clean NiAl(110), surface Ni atom (bonded to 6 Al and 3 Ni, and to S of the adsorbate; 0.2 Å below the adsorbate-free surface's top heavy atom; one of 2 alike) beside reacted SF4 (split into S (on Al and Ni), 2 × F (on Al and Ni) and 2 × F (on Al)), surface concentration Γ = 1.08 nm⁻²; RPBE ΔSCF on r2SCAN+rVV10 geometries (remark: its lab check passed, but had no case like this; other products may be lower); Ni 2p3/2 core-level binding energy relative to EF (calibrated against one experimental peak) 852.67 eV; Ni 2p3/2 binding energy shift relative to the substrate peak -0.20 eV